DFT results

| formula | space group | system | theory | remark | substitution energy E_sub [eV] |
|---|---|---|---|---|---|
| CaMgSc4O8 | R3m | Ti atom occupying a Sc lattice site (4-fold site), 1 in 16 | MS1 | doubtful: it includes the strain energy of another functional's geometry | 2.29 |
| Si4CGe3 | I-42m | P substituting for C, 1 in 8 | r2SCAN+D3(BJ) | doubtful: it includes the strain energy of another functional's geometry | -0.39 |
| AlVO4 | P2/c | Mg atom occupying an Al lattice site, 1 in 4 | HSE06 | - | 2.95 |
| In8P5Sb3 | Pm | As substituting for Sb (site 1 of 3), 1 in 6 | HSE06 | doubtful: it includes the strain energy of another functional's geometry | -0.57 |
| Cd3Hg3S4Te2 | P3m1 | As atom occupying a Te lattice site (site 1 of 2), 1 in 6 | r2SCAN+D4 | - | 0.72 |
| HfTiGe | P31m | Zr atom occupying a Hf lattice site, 1 in 9 | r2SCAN+SOC | doubtful: it includes the strain energy of another functional's geometry | -0.23 |
| Ir2CuZn5 | I4/mmm | Ru atom occupying an Ir lattice site, 1 in 8 | PET-OMat-S (machine-learned potential) | - | 0.34 |
| AgHg2AlS4 | I-42m | Sb substituting for Hg, 1 in 8 | HSE06 | doubtful: it includes the strain energy of another functional's geometry | 2.28 |
| HP2-SiS2 | P21/c | Te atom occupying a Si lattice site (site 2 of 3), 1 in 12 | r²SCAN | - | 3.24 |
| ordered MoS0.5Se0.25Te1.25 | P3m1 | As atom occupying a S lattice site (site 2 of 2), 1 in 6 | vdW-DF-C09 | doubtful: it includes the strain energy of another functional's geometry | 1.54 |
| Ta4NbV3C8 | Pmm2 | B atom occupying a C lattice site (site 4 of 6), 1 in 16 | PBEsol | - | 0.23 |
| La6RuIr2Rh | R3 | Hf atom occupying a La lattice site (site 2 of 2), 1 in 18 | r²SCAN | - | 0.50 |
| K2SO3 | P-3m1 | N substituting for O, 1 in 18 | SevenNet-0 (machine-learned potential) | - | 3.74 |
| Ag4CdGe2S7 | Cc | Pd atom occupying an Ag lattice site (site 4 of 4), 1 in 8 | r2SCAN+rVV10 | doubtful: it includes the strain energy of another functional's geometry | 0.65 |
| beta-Ti3Au | - | Mo atom occupying an Au lattice site, 1 in 8 | MACE-MPA-0 (machine-learned potential) | - | 1.78 |
| scheelite-type CaWO4 | - | Mg atom occupying a W lattice site, 1 in 8 | r2SCAN+D3(BJ) | - | 9.05 |